ordered In0.5Ga0.5N [P3m1] (+1.2% [1-100] uniaxial strain) was studied in GGA-PBE, where its average lateral strain equals -0.309 %.
Within GGA-PBE, Nb2CN [P4/nmm] (+1.5% [001] uniaxial strain) is found to have an average lateral strain of -0.213 %.
ScAgSe2 [I4_1/amd] (-1% [110] uniaxial strain) was studied in GGA-PBE, where its average lateral strain equals 0.503 %.
α-GaN (+1% [1-100] uniaxial strain) was studied in GGA-PBE, where its average lateral strain equals -0.228 %.
Sn2Mn3Ti3 [P-6m2] (+1% [0001] uniaxial strain) was studied in GGA-PBE (remark: doubtful), where its average lateral strain equals -0.248 %.
Within GGA-PBE, CdCsBr3 [P6_3/mmc] (+2% [11-20] uniaxial strain) is found to have an average lateral strain of -0.443 %.
Within GGA-PBEsol, HfZnCu2Se4 [I-4] (+1% [001] uniaxial strain) is found to have an average lateral strain of -0.432 %.
Within GGA-PBEsol, ordered Ba0.5Sr0.5TiO3 [P4/mmm] (+1.5% [001] uniaxial strain) is found to have an average lateral strain of -0.353 %.
Within r2SCAN meta-GGA, ordered ScIn0.5Ga0.5O3 [R3] (-1.5% [1-100] uniaxial strain) is found to have an average lateral strain of 0.522 %.
Within GGA-PBE, Ni2Pd5Co3 [P3m1] (+1.5% [11-20] uniaxial strain) is found to have an average lateral strain of -0.490 %.
NiAs-type MoN [P6_3/mmc] (-1.5% [0001] uniaxial strain) was studied in GGA-PBE, where its average lateral strain equals 0.432 %.
Hf4CN3 [R-3m] (+1% [0001] uniaxial strain) was studied in GGA-PBEsol, where its average lateral strain equals -0.261 %.
Within DFT-LDA, L11 CuNi (-2.4% [1-100] uniaxial strain) (remark: doubtful) is found to have an average lateral strain of 0.839 %.
Au3RbSe2 [P-3m1] (+1.5% [0001] uniaxial strain) was studied in GGA-PBE, where its average lateral strain equals -0.435 %.
Within GGA-PBE, ZnHgCdTe3 [P3m1] (+0.8% [11-20] uniaxial strain) is found to have an average lateral strain of -0.264 %.
Within GGA-PBEsol, GaSc2N3 [I4/mmm] (-2.4% [001] uniaxial strain) is found to have an average lateral strain of 0.745 %.
Within GGA-PBEsol, MnPtNi6 [P4/mmm] (-1% uniaxial strain along [110]) is found to have an average lateral strain of 0.288 %.
Within PBE+D3(BJ), SnZrS2Se2 [P3m1] (+2% [1-100] uniaxial strain) is found to have an average lateral strain of -0.456 %.
ScTlSe2 [R-3m] (-1.2% uniaxial strain along [0001]) was studied in GGA-PBEsol, where its average lateral strain equals 0.374 %.
Within GGA-PBEsol, hexagonal ZnTe [P6_3mc] (-1% [0001] uniaxial strain) (remark: doubtful) is found to have an average lateral strain of 0.238 %.
ordered Co2Hf0.5Zr0.5Si2 [P4/mmm] (+1.2% [110] uniaxial strain) was studied in r2SCAN meta-GGA, where its average lateral strain equals -0.267 %.
Al3PAs2 [I-4m2] (+2.4% [001] uniaxial strain) was studied in GGA-PBE, where its average lateral strain equals -0.742 %.
SnNaN [P6_3mc] (-3% [0001] uniaxial strain) was studied in GGA-PBEsol, where its average lateral strain equals 0.278 %.
LaLuAl2O6 [I-42m] (-2% uniaxial strain along [110]) was studied in GGA-PBE, where its average lateral strain equals 0.538 %.